ordered Ba1.5Sr0.5Au [C2/m] by r²SCAN+rVV10 => EFG asymmetry (Sr) 0.04
Li-Cu-Au compound LiCuAu2 [P4/mmm] by r2SCAN => EFG asymmetry (Au) 0.16, unsigned quadrupole coupling constant (QCC) of Au 185 MHz, Au NQR frequency ν_NQR (highest line) 92.9 MHz